- Hf₂ZrTe₃H₆ (No. 8): HISS+SOC atomic volume 14 Å³ per atom
- titanium nickel platinum germanide (Ti₂NiPtGe₂) (No. 115): vdW-DF-cx computed bandgap 0.4 eV